DFT results

(101) surface of α-cristobalite SiO2 with 4.9 Q³ silanols/nm², band of the Hf-O stretch of O bonded to C and Hf (mixed with the skeletal bend at O bonded to C and Hf; one mode per cell) at the reacting site after the step O-HfCl3* + glycol → O-HfCl2(OCH2CH2OH)* + HCl (earlier: HfCl4 binds at O-H and loses Cl as HCl), 1.6 nm² surface cell | DFT (PBEsol) (remark: not checked against measurements; another conformer than in r2SCAN+rVV10; the product may have lower forms; rough, from few k-points) | infrared intensity per cell, sum of the two in-plane polarizations: 140 km/mol